First-principles data

compound & space group & functional & result \\
\hline
LuInO$_{3}$ & Pnma & r2SCAN & DOS effective mass m$_{d}$* of the conduction band 0.34 m₀; conduction band effective density of states N$_{c}$ at 300 K 5e+18 per cm³; energy separation to the next conduction band 2.35 eV; hole effective mass m$_{p}$* 1.6 m₀; valence-band density-of-states effective mass 1.6 m₀; valence band effective density of states N$_{v}$ at 300 K 5.2e+19 per cm³ \\
PaI$_{2}$Br$_{2}$ & Pbam & r²SCAN+rVV10 & DOS effective mass m$_{d}$* of the conduction band 12 m₀; conduction band effective density of states N$_{c}$ at 300 K 1.1e+21 per cm³; energy of the next same-spin conduction band above the lowest conduction band 0.00 eV; absolute energy difference between the majority- and minority-spin conduction band edges 0.45 eV; hole effective mass m$_{p}$* 0.53 m₀; valence-band density-of-states effective mass 2.5 m₀ \\
C14H10BrN3 & Cc & r²SCAN+rVV10 & DOS effective mass m$_{d}$* of the conduction band 6.7 m₀; conduction band effective density of states N$_{c}$ at 300 K 4.3e+20 per cm³; energy separation to the next conduction band 0.00 eV; hole effective mass m$_{p}$* 4.9 m₀; valence-band density-of-states effective mass 7.1 m₀; valence band effective density of states N$_{v}$ at 300 K 4.8e+20 per cm³ \\
Li$_{2}$FeCrO$_{4}$ & P$\bar{1}$ & r²SCAN+U & DOS effective mass m$_{d}$* of the conduction band 5.8 m₀; conduction band effective density of states N$_{c}$ at 300 K 3.5e+20 per cm³; energy of the next same-spin conduction band above the lowest conduction band 0.05 eV; absolute energy difference between the majority- and minority-spin conduction band edges 1.87 eV; hole effective mass m$_{p}$* 3.7 m₀; valence-band density-of-states effective mass 2.3 m₀ \\
SrCaFe$_{2}$O$_{5}$ & Pna2$_{1}$ & r²SCAN+U & DOS effective mass m$_{d}$* of the conduction band 12 m₀; conduction band effective density of states N$_{c}$ at 300 K 1e+21 per cm³; energy of the next same-spin conduction band above the lowest conduction band 0.00 eV; hole effective mass m$_{p}$* 0.73 m₀; valence-band density-of-states effective mass 2.0 m₀; valence band effective density of states N$_{v}$ at 300 K 6.9e+19 per cm³ \\
K3BiPu2S6 & C2/m & r²SCAN+rVV10 & DOS effective mass m$_{d}$* of the conduction band 11 m₀; conduction band effective density of states N$_{c}$ at 300 K 8.8e+20 per cm³; energy of the next same-spin conduction band above the lowest conduction band 0.00 eV; valence-band density-of-states effective mass 21 m₀; valence band effective density of states N$_{v}$ at 300 K 2.4e+21 per cm³; VB1–VB2 splitting in the spin channel of the VBM 0.00 eV \\
SnBr$_{2}$ (tin(II) bromide) & P6$_{3}$/m & r²SCAN+rVV10 & DOS effective mass m$_{d}$* of the conduction band 1.3 m₀; conduction band effective density of states N$_{c}$ at 300 K 3.6e+19 per cm³; energy separation to the next conduction band 0.03 eV; hole effective mass m$_{p}$* 2.5 m₀; valence-band density-of-states effective mass 5.3 m₀; valence band effective density of states N$_{v}$ at 300 K 3.1e+20 per cm³ \\
zinc-blende AlP & F-43m & r2SCAN & DOS effective mass m$_{d}$* of the conduction band 0.77 m₀; conduction band effective density of states N$_{c}$ at 300 K 1.7e+19 per cm³; energy separation to the next conduction band 0.91 eV; hole effective mass m$_{p}$* 0.60 m₀; valence-band density-of-states effective mass 2.4 m₀; valence band effective density of states N$_{v}$ at 300 K 9.4e+19 per cm³ \\
Na2Ca3CeSe6 & #12 & r²SCAN+rVV10 & DOS effective mass m$_{d}$* of the conduction band 36 m₀; conduction band effective density of states N$_{c}$ at 300 K 5.4e+21 per cm³; energy separation to the next conduction band 0.13 eV; hole effective mass m$_{p}$* 2.0 m₀; valence-band density-of-states effective mass 3.0 m₀; valence band effective density of states N$_{v}$ at 300 K 1.3e+20 per cm³ \\
RaSiO3 & P212121 & r2SCAN & DOS effective mass m$_{d}$* of the conduction band 0.38 m₀; conduction band effective density of states N$_{c}$ at 300 K 6e+18 per cm³; energy separation to the next conduction band 1.30 eV; hole effective mass m$_{p}$* 5.5 m₀; valence-band density-of-states effective mass 8.1 m₀; valence band effective density of states N$_{v}$ at 300 K 5.8e+20 per cm³ \\
CsTl$_{2}$Cu$_{2}$F$_{7}$ & Immm & r2SCAN & DOS effective mass m$_{d}$* of the conduction band 6.5 m₀; conduction band effective density of states N$_{c}$ at 300 K 4.2e+20 per cm³; energy of the next same-spin conduction band above the lowest conduction band 0.05 eV; hole effective mass m$_{p}$* 2.0 m₀; valence-band density-of-states effective mass 3.7 m₀; valence band effective density of states N$_{v}$ at 300 K 1.8e+20 per cm³ \\
K$_{3}$Cm(AsO$_{4}$)$_{2}$ & P2$_{1}$/m & r2SCAN & DOS effective mass m$_{d}$* of the conduction band 0.48 m₀; conduction band effective density of states N$_{c}$ at 300 K 8.4e+18 per cm³; energy of the next same-spin conduction band above the lowest conduction band 0.30 eV; hole effective mass m$_{p}$* 9.5 m₀; valence-band density-of-states effective mass 13 m₀; valence band effective density of states N$_{v}$ at 300 K 1.2e+21 per cm³ \\
C5H12N8O8 & I-4 & r²SCAN+rVV10 & DOS effective mass m$_{d}$* of the conduction band 4.5 m₀; conduction band effective density of states N$_{c}$ at 300 K 2.4e+20 per cm³; energy separation to the next conduction band 0.15 eV; hole effective mass m$_{p}$* 6.4 m₀; valence-band density-of-states effective mass 10 m₀; valence band effective density of states N$_{v}$ at 300 K 8.4e+20 per cm³ \\
C$_{14}$H$_{18}$Br$_{2}$N$_{2}$S$_{2}$ & P$\bar{1}$ & r²SCAN+rVV10 & DOS effective mass m$_{d}$* of the conduction band 3.7 m₀; conduction band effective density of states N$_{c}$ at 300 K 1.8e+20 per cm³; energy separation to the next conduction band 1.55 eV; hole effective mass m$_{p}$* 3.9 m₀; valence-band density-of-states effective mass 7.3 m₀; valence band effective density of states N$_{v}$ at 300 K 4.9e+20 per cm³ \\
NaPm(SO4)2 & P21/m & r2SCAN & DOS effective mass m$_{d}$* of the conduction band 6.9 m₀; conduction band effective density of states N$_{c}$ at 300 K 4.6e+20 per cm³; energy separation to the next conduction band 0.00 eV; hole effective mass m$_{p}$* 6.1 m₀; valence-band density-of-states effective mass 9.6 m₀; valence band effective density of states N$_{v}$ at 300 K 7.4e+20 per cm³ \\
Rb$_{5}$Fe$_{3}$O$_{6}$ & I$\bar{4}$2d & r²SCAN+U & DOS effective mass m$_{d}$* of the conduction band 0.51 m₀; conduction band effective density of states N$_{c}$ at 300 K 9.2e+18 per cm³; energy of the next same-spin conduction band above the lowest conduction band 0.25 eV; absolute energy difference between the majority- and minority-spin conduction band edges 0.45 eV; hole effective mass m$_{p}$* 9.4 m₀; valence-band density-of-states effective mass 8.4 m₀ \\
Rb$_{2}$SeO$_{4}$ (rubidium selenate) & Pnma & r2SCAN & DOS effective mass m$_{d}$* of the conduction band 0.54 m₀; conduction band effective density of states N$_{c}$ at 300 K 1e+19 per cm³; energy separation to the next conduction band 0.86 eV; hole effective mass m$_{p}$* 12 m₀; valence-band density-of-states effective mass 8.8 m₀; valence band effective density of states N$_{v}$ at 300 K 6.5e+20 per cm³ \\
CsCuCdF$_{6}$ & Imma & r2SCAN & DOS effective mass m$_{d}$* of the conduction band 8.4 m₀; conduction band effective density of states N$_{c}$ at 300 K 6.1e+20 per cm³; energy of the next same-spin conduction band above the lowest conduction band 0.38 eV; hole effective mass m$_{p}$* 2.3 m₀; valence-band density-of-states effective mass 4.7 m₀; valence band effective density of states N$_{v}$ at 300 K 2.6e+20 per cm³ \\
Cs$_{2}$SbBr$_{5}$ & I4mm & r²SCAN+rVV10 & DOS effective mass m$_{d}$* of the conduction band 1.0 m₀; conduction band effective density of states N$_{c}$ at 300 K 2.5e+19 per cm³; energy separation to the next conduction band 0.76 eV; hole effective mass m$_{p}$* 1.9 m₀; valence-band density-of-states effective mass 4.6 m₀; valence band effective density of states N$_{v}$ at 300 K 2.4e+20 per cm³ \\
Rb2PaS3 & C2/m & r²SCAN+rVV10 & DOS effective mass m$_{d}$* of the conduction band 7.9 m₀; conduction band effective density of states N$_{c}$ at 300 K 5.6e+20 per cm³; energy of the next same-spin conduction band above the lowest conduction band 0.04 eV; valence-band density-of-states effective mass 31 m₀; valence band effective density of states N$_{v}$ at 300 K 4.3e+21 per cm³; VB1–VB2 splitting in the spin channel of the VBM 2.14 eV \\
CoPa$_{2}$S$_{6}$ & P2$_{1}$/c & r2SCAN & DOS effective mass m$_{d}$* of the conduction band 4.0 m₀; conduction band effective density of states N$_{c}$ at 300 K 2e+20 per cm³; energy of the next same-spin conduction band above the lowest conduction band 0.00 eV; absolute energy difference between the majority- and minority-spin conduction band edges 0.20 eV; hole effective mass m$_{p}$* 2.2 m₀; valence-band density-of-states effective mass 2.4 m₀ \\
CdCl2-type manganese(II) chloride & - & r²SCAN+U+rVV10 & DOS effective mass m$_{d}$* of the conduction band 6.2 m₀; conduction band effective density of states N$_{c}$ at 300 K 3.9e+20 per cm³; energy of the next same-spin conduction band above the lowest conduction band 0.89 eV; hole effective mass m$_{p}$* 2.9 m₀; valence-band density-of-states effective mass 5.9 m₀; valence band effective density of states N$_{v}$ at 300 K 3.6e+20 per cm³ \\
RbAcVS$_{4}$ & P2$_{1}$/m & r²SCAN+rVV10 & DOS effective mass m$_{d}$* of the conduction band 9.1 m₀; conduction band effective density of states N$_{c}$ at 300 K 6.9e+20 per cm³; energy of the next same-spin conduction band above the lowest conduction band 0.00 eV; hole effective mass m$_{p}$* 5.2 m₀; valence-band density-of-states effective mass 5.3 m₀; valence band effective density of states N$_{v}$ at 300 K 3e+20 per cm³ \\
Rb2YBiO4 & P2/m & r2SCAN & DOS effective mass m$_{d}$* of the conduction band 1.1 m₀; conduction band effective density of states N$_{c}$ at 300 K 3.1e+19 per cm³; energy separation to the next conduction band 1.48 eV; hole effective mass m$_{p}$* 0.95 m₀; valence-band density-of-states effective mass 1.1 m₀; valence band effective density of states N$_{v}$ at 300 K 3.1e+19 per cm³ \\
SrSn(AsO$_{4}$)$_{2}$ & C2/m & r2SCAN & DOS effective mass m$_{d}$* of the conduction band 0.46 m₀; conduction band effective density of states N$_{c}$ at 300 K 7.9e+18 per cm³; energy separation to the next conduction band 2.38 eV; hole effective mass m$_{p}$* 2.5 m₀; valence-band density-of-states effective mass 3.4 m₀; valence band effective density of states N$_{v}$ at 300 K 1.6e+20 per cm³ \\
CuCoGaF6 & P-31c & r²SCAN+U & DOS effective mass m$_{d}$* of the conduction band 0.53 m₀; conduction band effective density of states N$_{c}$ at 300 K 9.7e+18 per cm³; energy of the next same-spin conduction band above the lowest conduction band 0.45 eV; hole effective mass m$_{p}$* 17 m₀; valence-band density-of-states effective mass 33 m₀; valence band effective density of states N$_{v}$ at 300 K 4.7e+21 per cm³ \\
Ba2CaGa2O6 & I4/mmm & r2SCAN & DOS effective mass m$_{d}$* of the conduction band 0.42 m₀; conduction band effective density of states N$_{c}$ at 300 K 6.9e+18 per cm³; energy separation to the next conduction band 1.60 eV; hole effective mass m$_{p}$* 1.2 m₀; valence-band density-of-states effective mass 2.2 m₀; valence band effective density of states N$_{v}$ at 300 K 8.3e+19 per cm³ \\
SrSnGe2S6 & C2/c & r²SCAN+rVV10 & DOS effective mass m$_{d}$* of the conduction band 1.6 m₀; conduction band effective density of states N$_{c}$ at 300 K 5.2e+19 per cm³; energy separation to the next conduction band 0.10 eV; hole effective mass m$_{p}$* 1.6 m₀; valence-band density-of-states effective mass 3.4 m₀; valence band effective density of states N$_{v}$ at 300 K 1.6e+20 per cm³ \\
LiBi4Nb3O14 & C2/c & r2SCAN & DOS effective mass m$_{d}$* of the conduction band 4.6 m₀; conduction band effective density of states N$_{c}$ at 300 K 2.4e+20 per cm³; energy separation to the next conduction band 0.00 eV; hole effective mass m$_{p}$* 2.1 m₀; valence-band density-of-states effective mass 2.9 m₀; valence band effective density of states N$_{v}$ at 300 K 1.3e+20 per cm³ \\
wurtzite BeTe & P63mc & r2SCAN & DOS effective mass m$_{d}$* of the conduction band 1.4 m₀; conduction band effective density of states N$_{c}$ at 300 K 4.2e+19 per cm³; energy separation to the next conduction band 0.70 eV; hole effective mass m$_{p}$* 0.60 m₀; valence-band density-of-states effective mass 0.96 m₀; valence band effective density of states N$_{v}$ at 300 K 2.4e+19 per cm³ \\
A-site-ordered perovskite YCu$_{3}$Co$_{4}$O$_{12}$ & - & r²SCAN+U & DOS effective mass m$_{d}$* of the conduction band 5.1 m₀; conduction band effective density of states N$_{c}$ at 300 K 2.9e+20 per cm³; energy separation to the next conduction band 0.00 eV; hole effective mass m$_{p}$* 5.4 m₀; valence-band density-of-states effective mass 14 m₀; valence band effective density of states N$_{v}$ at 300 K 1.4e+21 per cm³ \\
C$_{6}$H$_{12}$O$_{14}$P$_{2}$Zn & P$\bar{1}$ & r²SCAN+rVV10 & DOS effective mass m$_{d}$* of the conduction band 7.1 m₀; conduction band effective density of states N$_{c}$ at 300 K 4.7e+20 per cm³; energy separation to the next conduction band 0.29 eV; hole effective mass m$_{p}$* 9.9 m₀; valence-band density-of-states effective mass 7.6 m₀; valence band effective density of states N$_{v}$ at 300 K 5.3e+20 per cm³ \\